First-principles data

RuIr8, (110) film, about 12 Å thick ({100} on the underlying cubic axes), with Ni for the outermost Ir by PBEsol → work function 4.81 eV
(11-20) hexagonal LaRhGe surface (P63/mmc), 6.4 Å thick by r2SCAN+SOC → work function 3.40 eV
(101) tetragonal ZrNb2N surface (P4/nmm), 9.4 Å thick by LDA → work function 3.39 eV
USi (Pnma), (010) surface, 7.0 Å film by PBEsol → work function 4.00 eV
(010) monoclinic Y5TeSe5 surface (C2/m), 8.6 Å thick by r²SCAN → work function 2.85 eV
(110) B2 ThSb surface, 16.2 Å thick by v2-sregTM → work function 3.62 eV
(100) orthorhombic HfIrGe surface (Pnma), 6.5 Å thick by BEEF-vdW → work function 3.52 eV
La2Sc, (110) film, ~10 Å thick by HSE06 → work function 2.78 eV
(10-10) rhombohedral TiMoC2 surface (R-3m), 4.4 Å thick by PBEsol → work function 4.40 eV
(100) monoclinic Ca2AlF8 surface (C2/m), 8.8 Å thick by HSE06 → work function 8.90 eV
HfFeRhAl (F-43m), (110) surface, 8.6 Å film by HSE06 (remark: doubtful) → work function 4.19 eV
(100) tetragonal ZrCo2As2 surface (P4/nmm), 7.9 Å thick by r²SCAN (remark: doubtful) → work function 4.39 eV
(11-20) hexagonal Nb4InC2Bi surface (P-6m2), 4.9 Å thick by r²SCAN → work function 3.92 eV
(110) tetragonal Ti3MoCu2 surface (P4/mmm), 8.9 Å thick by r2SCAN+SOC → work function 4.41 eV
tetragonal Pd5SnTe2 (I4/mmm), sheet, 1 monolayer by HISS (remark: doubtful) → work function 4.76 eV
MgLa2Ga2, (100) film, approximately 8 Å thick, indexed in the ordered unit cell, with Si on the outermost Ga sites by r²SCAN → work function 2.42 eV
(100) orthorhombic Ti3Zn2Ga surface (Cmmm), 7.9 Å thick by HSE06 → work function 4.07 eV
(110) tetragonal Rh5Pd surface (P4/mmm), 3.8 Å thick by optPBE-vdW → work function 5.37 eV
(101) tetragonal U2N2Te surface (I4/mmm), 7.3 Å thick by PBEsol+D3(BJ)-ATM → work function 2.21 eV
Mn2Ga2Sn, (0001) film, with a thickness of about 15 Å, orientation given in the ordered crystal's own axes by PBEsol → work function 4.57 eV
(11-20) hexagonal ordered ScTe0.5Se0.5 surface (P-6m2), 9.7 Å thick by HISS → work function 3.19 eV
GeTe, neutral Ge vacancy in a sheet, 36-atom cell by PBEsol (remark: doubtful) → work function 4.86 eV
(10-10) rhombohedral Sc2SiTe surface (R-3m), 6.8 Å thick by PBEsol → work function 3.25 eV
Y2ScRh3 (Cmmm), (100) surface, 9.4 Å film by vdW-DF3-opt1 → work function 3.90 eV
Nb6Mo (C2/m), (100) surface, 15.3 Å film by HSE06 → work function 3.93 eV
YRh2B2C (I4/mmm), (100) surface, 7.5 Å film by rev-vdW-DF2 → work function 4.63 eV
(001) tetragonal Ni4InSn6 surface (I-42m), 4.7 Å thick by optB86b-vdW → work function 4.38 eV
NbVMn2 (P4/mmm), (110) surface, 8.3 Å film by PBEsol (remark: doubtful) → work function 4.59 eV
(100) tetragonal BaIrSnGe surface (P4/nmm), 8.4 Å thick by HSE06 → work function 2.93 eV
La4AgIn (P4/mmm), (110) surface, 8.3 Å film by PBEsol → work function 3.20 eV
(11-20) rhombohedral LaAg2Zn surface (R-3m), 6.9 Å thick by HSE12+SOC → work function 3.42 eV
(0001) trigonal In2Te surface (P-3m1), 16.6 Å thick by HSE06 → work function 3.51 eV